Simulation summary

TaMoAs2 [P-3m1, trigonal]; GGA-PBEsol; elastic Debye temperature θD 435.6 K
GaAlAsSb [Pmm2], (100) surface, 10.5 Å film; HSE; ionization potential (IP) 5.08 eV
epsilon-Fe2N-type ditungsten carbide (11-20) surface, 5.2 Å film; BEEF-vdW; density of states within about 0.2 eV of the Fermi energy 0.574 states/eV per atom
CoAl3 [P63/mmc], (0001) surface, 11.2 Å film; rVV10 (remark: doubtful: it includes the strain energy of another functional's geometry); γ_surf 1.62 J m⁻²
ZrPd2Sb [P63/mmc, hexagonal]; mBEEF; density of states within about 0.4 eV of the Fermi energy 0.522 states/eV per atom
MnFePd3Ni3 [Pmmm, orthorhombic]; GGA-PBEsol; V/N 12.5 Å³/atom
TiFe2Al [P4/mmm, tetragonal], Cd on the Al site, 12.5% Cd; r²SCAN (remark: doubtful: the cell isn't fully relaxed); density of states within about 0.4 eV of the Fermi energy 0.753 states/eV per atom; degree of spin polarisation around EF -33.17 %; net spin magnetic moment per cell 20.11 μ_B; largest local spin magnetic moment μ_spin 2.087 μ_B
Ti2TeSe6 [C2/m], sheet, 1 layer; MS-B86bl; calculated Eg 0.35 eV
Ga7P3As2Sb2 [P1, triclinic], neutral Sb vacancy defect (site 1 of 2), 28-atom cell, from the pure elements; r²SCAN; defect formation energy 3.08 eV
NbSeBr3 [P2/c], neutral Br vacancy (site 3 of 3), 40-atom cell; HSE06+D3(BJ); calculated energy of the lowest unoccupied state relative to the highest occupied state 1.313 eV; net spin magnetic moment per cell 1 μ_B; largest local spin magnetic moment μ_spin 0.870 μ_B
Ga4P2AsSb [Pm], neutral Ga vacancy (next to 3 P and 1 Sb), 32-atom cell, from the pure elements; PET-OMat-S (machine-learned potential); defect formation energy 2.52 eV
RhGa4Al [I4/mcm], Sn substituting for Al, 1 in 4; LDA (remark: doubtful: it includes the strain energy of another functional's geometry); substitution energy E_sub 0.76 eV
antiperovskite Ni3ZnC, Al on the Zn site, 1 in 8; optB86b-vdW; density of states within about 0.4 eV of the Fermi energy 0.669 states/eV per atom
LaPd6Te2 [Cm, monoclinic], neutral Pd vacancy defect (next to 4 La and 8 Pd), 36-atom cell, from the pure elements; r²SCAN; defect formation energy 1.22 eV
Hf2Ti2VN5 [R-3m, rhombohedral], P on the N site (next to 6 Hf), 6.67% P; HSE03; net spin magnetic moment per cell 4.433 μ_B; largest local spin magnetic moment μ_spin 1.632 μ_B
TiPtS4 [P-3m1]; r²SCAN; density of states within about 0.4 eV of the Fermi energy 0.145 states/eV per atom